DFT results

Crystal & Symmetry & Case & Method & Remark & Relative total energy (Cm phase taken as zero) [meV atom⁻¹] \\
\hline
zinc-blende Si$_{0.5}$Ge$_{0.5}$ & F-43m, no. 216 & - & r2SCAN & - & -12.35 \\
ordered Mg$_{0.5}$Zn$_{0.5}$O & P3m1, no. 156 & - & LDA (VWN) & doubtful: it includes the strain energy of another functional's geometry & 1.49 \\
wurtzite carborundum & - & - & r2SCAN & - & -300.2 \\
wurtzite zinc monosulfide & - & initialized in the wurtzite phase & r2SCAN & - & 1.37 \\